First-principles data

formula & space group & case & functional & calculated E$_g$ [eV] \\
\hline
SrO2 & C2/c & +0.75% shear strain between [010] and [001] & M06-SX & 5.57 \\
Heusler MnPd$_2$Sb & - & - & WC & 0.00 \\
BeMg$_2$Te$_2$Se & Cm & - & HSE12 & 2.69 \\
TaWNb$_2$Si$_4$Sb$_4$ & I4mm & - & SG4 & 0.00 \\
AgHf$_2$N$_3$ & P-3m1 & at the lattice parameters of NaHf$_2$N$_3$ & DD-PBE0 & 2.54 \\
Ti$_2$PtNiSi$_2$ & R3m & under uniaxial strain of -1.2% in the [11-20] direction & HSE06 & 1.26 \\
cesium hexafluororhenate(IV) & P-3m1 & biaxial ε$_∥$ = +1.5%, (0001) plane & B3LYP & 4.27 \\
V$_{10}$Ru & C2/m & biaxial ε$_∥$ = +1%, (001) plane & HSE06 & 0.00 \\
C$_3$H$_5$NS$_2$ & P-1 & - & r2SCAN+D3(BJ) & 3.09 \\
PdPt4 & C2/m & at 4 GPa & PBEsol & 0.00 \\
Cd2TiO4 & P4322 & - & HSE06 & 3.39 \\
TiTaMoIr & F-43m & - & HSE06 & 0.00 \\